With HSE, we obtain for InAlAs₂ (112̄0) (P3m1) (12.4 Å slab) an electron affinity of 3.7 eV.